Computed values

interstitially incorporated Ag in amorphous InGaZnO4, E_F = E_CBM − E_g/2 by PBEsol on r²SCAN geometries (remark: not checked against measurements; a learned potential made the glass) => q of the most stable charge state 1 e
Si (space group #227), tantalum interstitial at the 90° Shockley partial, Burgers vector 1/6⟨112⟩, line along ⟨110⟩, glide plane (111), core structure: glide set, with the single-period reconstruction, one defect per 15.4 Å of line by HSE06 on r²SCAN geometries (remark: not checked against measurements) => thermodynamically stable defect charge state at the core, midgap Fermi level 0.00 e, stable q (bulk site, E_F − E_V = E_g/2) 0.00 e, Fermi level above the bulk VBM at which the defect at the core changes between charge states +1 and 0 0.55 eV, Fermi level above the bulk VBM at which the defect in the bulk changes between charge states +2 and +1 0.38 eV, Fermi level above the bulk VBM at which the defect in the bulk changes between charge states +1 and 0 0.55 eV, Fermi level above the bulk VBM at which the defect in the bulk changes between charge states 0 and -1 0.98 eV
GaN (space group P63mc), interstitial Ni at the threading edge (a-type) dislocation, Burgers vector 1/3⟨11-20⟩, line along [0001], glide plane (1-100), core structure: 8 ring, one defect per 10.4 Å of line by HSE06 on r²SCAN geometries (remark: not checked against measurements) => thermodynamically stable defect charge state at the core, midgap Fermi level 1 e, stable q (bulk site, E_F − E_V = E_g/2) 1 e, Fermi level above the bulk VBM at which the defect at the core changes between charge states +1 and 0 2.02 eV, Fermi level above the bulk VBM at which the defect at the core changes between charge states 0 and -1 2.28 eV, Fermi level above the bulk VBM at which the defect at the core changes between charge states -1 and -3 2.69 eV, Fermi level above the bulk VBM at which the defect in the bulk changes between charge states +2 and +1 1.30 eV
an extra Ge atom in amorphous AlN, Fermi level at mid-gap by PBEsol on r²SCAN geometries (remark: not checked against measurements; a learned potential made the glass; no lower charge was tried) => q of the most stable charge state 0.00 e
GaAs (space group #216), Cu substituting for Ga at the As-core vacancy-type Frank partial dislocation, (111) stacking fault bounded by a 1/3⟨111⟩ partial running along ⟨110⟩, minimum-energy core found, linear defect density 1 per 16.0 Å by HSE06 on r²SCAN geometries (remark: not checked against measurements) => thermodynamically stable defect charge state at the core, midgap Fermi level 0.00 e, stable q (bulk site, E_F − E_V = E_g/2) -2 e, Fermi level above the bulk VBM at which the defect at the core changes between charge states 0 and -2 0.86 eV, Fermi level above the bulk VBM at which the defect in the bulk changes between charge states 0 and -1 0.12 eV, Fermi level above the bulk VBM at which the defect in the bulk changes between charge states -1 and -2 0.49 eV
AlAs (space group F-43m), Mg on Al's site at the As core of the 90° Shockley partial, Burgers vector 1/6⟨112⟩, line along ⟨110⟩, glide plane (111), core structure: glide set, with the double-period reconstruction, one defect per 16.1 Å of line by HSE06 on r²SCAN geometries (remark: not checked against measurements) => thermodynamically stable defect charge state at the core, midgap Fermi level -1 e, stable q (bulk site, E_F − E_V = E_g/2) -1 e
an extra Ba atom in amorphous Si2N2O, Fermi level at mid-gap by DD-PBE0 on r²SCAN geometries (remark: not checked against measurements; a learned potential made the glass; no lower charge was tried) => q of the most stable charge state 2 e
an extra W atom in amorphous GeS2, Fermi level at mid-gap by PBEsol on r²SCAN geometries (remark: not checked against measurements; a learned potential made the glass; no lower charge was tried; the guest binds to a flaw of the glass in some cells) => q of the most stable charge state 0.00 e
interstitially incorporated Ga in amorphous Al3O3N, E_F = E_CBM − E_g/2 by HSE06 on r²SCAN geometries (remark: not checked against measurements; a learned potential made the glass) => q of the most stable charge state 1 e
interstitially incorporated Ir in amorphous GeSe2, E_F = E_CBM − E_g/2 by r²SCAN+rVV10 on r²SCAN geometries (remark: not checked against measurements; a learned potential made the glass; the guest binds to a flaw of the glass in some cells) => q of the most stable charge state 0.00 e
an extra Zn atom in amorphous ZrSiO4, Fermi level at mid-gap by DFT-r2SCAN (remark: not checked against measurements; a learned potential made the glass) => q of the most stable charge state 2 e
InP (space group #216), Si_P at the In core of the 30° Shockley partial dislocation, Burgers vector 1/6⟨112⟩, line along ⟨110⟩, glide plane (111), core structure: glide set, with its core atoms paired along the line, one defect per 16.7 Å of line by HSE06 on r²SCAN geometries (remark: not checked against measurements) => ground-state charge of the core-segregated defect, Fermi level 65% of the gap above the valence band edge 1 e, lowest-formation-energy charge state in the bulk crystal, E_F − E_V = 65% of E_g -1 e, Fermi level above the bulk VBM at which the defect in the bulk changes between charge states 0 and -1 0.14 eV
a-SiOₓ with x = 1.75 and one extra Ir atom, E_F = E_CBM − E_g/2 by PBEsol on r²SCAN geometries (remark: not checked against measurements; the glass is a bond-switching model; no lower charge was tried) => q of the most stable charge state -1 e
excess Ni atom dissolved in OSG (SiCOH) with 1 methyl : 3 Si, E_F = E_CBM − E_g/2 by r²SCAN+rVV10 on r²SCAN geometries (remark: not checked against measurements; the glass is a bond-switching model; a higher charge may be more stable) => q of the most stable charge state 1 e
GaP (space group F-43m), Ni on Ga's site at the Ga core of the 30° Shockley partial, Burgers vector 1/6⟨112⟩, line along ⟨110⟩, glide plane (111), core structure: glide set, with its core atoms paired along the line, one defect per 15.4 Å of line by HSE06 on r²SCAN geometries (remark: not checked against measurements) => thermodynamically stable defect charge state at the core, midgap Fermi level 0.00 e, stable q (bulk site, E_F − E_V = E_g/2) -1 e, Fermi level above the bulk VBM at which the defect at the core changes between charge states +2 and 0 0.74 eV, Fermi level above the bulk VBM at which the defect at the core changes between charge states 0 and -1 1.61 eV, Fermi level above the bulk VBM at which the defect in the bulk changes between charge states 0 and -1 0.38 eV, Fermi level above the bulk VBM at which the defect in the bulk changes between charge states -1 and -2 1.64 eV
a-SiOₓ with x = 1.75 and one extra Mo atom, E_F = E_CBM − E_g/2 by r²SCAN+rVV10 on r²SCAN geometries (remark: not checked against measurements; the glass is a bond-switching model; no lower charge was tried) => q of the most stable charge state 0.00 e